Task: estimate the r²SCAN on HSE06 geometries result for a lutetium dopant on a hafnium site in baddeleyite-type hafnium(IV) oxide (charge 0, spin 1/2, about C1 symmetry, nucleus: Hf with 7 O at 2.04 to 2.20 Å, 2.11 Å from the atom with the most spin) (remark: a lower, rearranged state exists).
Answer: net spin within the atom's Voronoi cell -0.015 electrons

Task: estimate the r²SCAN+rVV10 result for the reaction B-C + HBr → B-Br + H-C of one molecule with one B-C bond in amorphous SiBCN network in which 8% of the atoms are hydrogen (simulation cell Si28B24N54C8H10) (minimum from a search over such bonds) (remark: this method missed its lab check on reaction energies; the glass is a bond-switching model; this glass's gap and easiest reactions may be those of defects).
Answer: ΔE_rxn (vs. free molecule + empty glass, negative = favourable) -1.42 eV

Q: What does PBEsol on r²SCAN geometries give for atomic Ag incorporated interstitially in a-C:H ([H] = 36 at.%) (Fermi energy at midgap) (remark: not checked against measurements; the glass is a bond-switching model)?
A: The charge state with the lowest formation energy is 1 e.

Q: What does DD-PBE0 on HSE06 geometries give for a fluorine dopant on an oxygen site next to a carbon dopant on an oxygen site in hafnium zirconate (HfZrO4) (Pc) (polar orthorhombic phase, Hf and Zr in alternate (001) planes, charge -2, spin 1/2, on the O site with 1 Hf and 2 Zr at a mean 2.11 Å and the O site with 2 Hf and 2 Zr at a mean 2.19 Å, about C1 symmetry, nucleus: Zr with 6 O at 2.11 to 2.43 Å and 1 F at 2.14 Å, with the most spin) (remark: not checked against measurements)?
A: The ⁹¹Zr quadrupole coupling constant CQ is 21.2 MHz.

Task: estimate the HSE result for a nitrogen dopant on an oxygen site next to a nitrogen dopant on an oxygen site in A-lanthanum sesquioxide (charge +2, spin 1, on the O site with 6 La at a mean 2.73 Å and the O site with 4 La at a mean 2.39 Å, about Cs symmetry, nucleus: La with 6 O at 2.32 to 2.83 Å and 2 N at 2.61 to 2.93 Å, 2.93 Å from the atom with the most spin).
Answer: net spin within the atom's Voronoi cell 0.032 electrons, p-orbital spin population in the atom's PAW sphere 0.003 electrons, d contribution to the site's PAW-sphere spin magnetisation 0.012 electrons and f-projected spin magnetization within the atom's PAW sphere 0.008 electrons

Q: What does HSE give for H added to a regular As-As bond near the interface of Al2O3 on the As-terminated (001) face of In0.5Ga0.5As (1.2 Å from interface 2 on the In0.5Ga0.5As side, bottom As-terminated In0.5Ga0.5As(001) surface in contact with Al2O3) (remark: one site in one model; the passivant doesn't stay bonded at the defect; this method missed its lab check)?
A: The isotropic 75As hyperfine parameter at the most spin-polarized atom in charge state +2 is 52.3 MHz.

Task: estimate the transition-state theory on r²SCAN+rVV10 result for the reaction In-O-H* + InMe3 → In-O-InMe2* + CH4 (next cycle's ligand exchange; following O-H* + InMe3 → O-InMe2* + CH4 and then O-InMe2* + H2O → O-InMe(OH)* + CH4 and then O-InMe(OH)* + H2O → O-In(OH)2* + CH4; the grafted In is bonded to one O and one OH of the surface) on SiO2(101) (α-cristobalite, 4.9 single silanols/nm²) (in-plane supercell area of 1.63 nm²) (remark: this method missed its lab check on barriers; the reference surface relaxed to a lower form; the starting fragment isn't quite the equation's).
Answer: decadic logarithm of the unimolecular rate constant (s⁻¹) for reaction of the adsorbed complex at 300 °C 6.7 and decadic logarithm of the unimolecular rate constant (s⁻¹) for reaction of the adsorbed complex at 400 °C 7.4

Q: What does G0W0@ωB97X-D3(BJ)//ωB97X-D3(BJ) give for gaseous OsCl4 (name: osmium tetrachloride) (remark: not checked against measurements; a ground state's spin is unsure)?
A: The vertical ionization energy from occupied level 1 (counted from the HOMO, degenerate levels as one) is 10.3 eV, the vertical ionization energy from occupied level 2 (counted from the HOMO, degenerate levels as one) is 10.6 eV, the vertical ionization energy from occupied level 3 (counted from the HOMO, degenerate levels as one) is 11.2 eV, the vertical ionization energy from occupied level 4 (counted from the HOMO, degenerate levels as one) is 11.4 eV, the vertical ionization energy from occupied level 5 (counted from the HOMO, degenerate levels as one) is 11.6 eV and the vertical ionization energy from occupied level 6 (counted from the HOMO, degenerate levels as one) is 11.8 eV.

Task: estimate the RPBE on r²SCAN geometries result for a cadmium dopant on a tantalum site in TiTaN2 (I41/amd) (alloy with an ordered atomic arrangement) (remark: not checked against measurements).
Answer: solution energy of Cd relative to bulk Cd and bulk Ta 3.72 eV

Task: estimate the rev-vdW-DF2 result for an ordered monolayer of the thiol C11H24S (R-SH → RS* + ½ H2, R = undecyl) on bare Ta(110) (remark: not checked against measurements; a small difference, which magnifies errors).
Answer: energy change per molecule added on taking the packing density from 3.72 to 4.35 per nm² (negative if energy is released) -3.3 eV and energy change per molecule added on taking the packing density from 4.35 to 5.21 per nm² (negative if energy is released) -2.6 eV

Q: What does GGA-PBEsol give for titanium diboride (TiB2) (P6/mmm) (AlB2-type phase, stretched in the [2-1-10] direction under uniaxial stress conditions) (remark: past the first instability in r2SCAN)?
A: The true stress at 20% elongation is 73.8 GPa, the true stress at 22.5% elongation is 76.2 GPa, the true stress at 25% elongation is 77.6 GPa, the true stress at 27.5% elongation is 78.0 GPa, the true stress at 30% elongation is 77.4 GPa and the true stress at 32.5% elongation is 76.2 GPa.

Q: What does r²SCAN give for an O atom (bonded to 1 In and 2 Ga; 2.29 Å from the defect) at interstitial H (charge -1; as a hydroxyl; nearest metals Ga at 2.4 Å, Ga at 2.7 Å, In at 2.7 Å, Ga at 2.8 Å and In at 3.2 Å) in In-Ga-O in the amorphous phase (In:Ga at. ratio 1:5) (remark: not checked against measurements; a learned potential made the glass; it may ionize in a larger cell; metals trap two of the electrons, and in HSE06 such forms are almost never as stable as charge +1; without the cell's charged background, about 0.2 eV higher per unit of positive charge; with the core hole its sign may differ)?
A: The O 1s BE shift (initial state only) vs. mean O BE of the defect-free film is -0.07 eV and the ΔEB(O 1s, initial state) with respect to the same site in the defect-free cell is 0.01 eV.